When K4CdAsP (space group R3m) is calculated with hybrid DFT (HSE06) (remark: doubtful: it includes the strain energy of another functional's geometry), the energy of mixing from K4CdAs2 and K4CdP2 in the R-3m structure is 0.990 meV/atom.